Task: estimate the DFT (PBE) result for Sn₅PbS₄Se₂ (#38) (remark: doubtful: the cell and its end members may not have kept one structure).
Answer: alloy formation enthalpy from the I4/mmm parent compounds Pb₃S₂Se and Sn₃S₂Se -0.125 meV atom⁻¹